First-principles data

Formula & Theory & Remark & log10 tunnel current at BV [A/cm²] \\
\hline
Ga$_{2}$AsP region 1.13 µm thick with a doping level of 1 × 10¹⁵ cm⁻³ & band-to-band tunnelling in the simulated diode, from HSE06-matched PBE bands & an upper limit & -20 \\
4H-SiC epilayer (7 µm, 1E16 cm⁻³ doping) & VASP (mBJ) & an upper limit & -20 \\
20-micron film of 2H BP doped to a level of 7 x 10^15 per cm³ & VASP (PBE) & an upper limit & -20 \\
20 µm of 2H-BN, doped to 3.7e15 cm⁻³ & VASP (PBE) & an upper limit & -20 \\